compound & symmetry & theory & calculated band gap [eV] \\
\hline
YBa$_2$O$_4$ & I4/mmm & HSE06 & 0.49 \\
HfKPS$_5$ & C2/m & HSE06 & 2.95 \\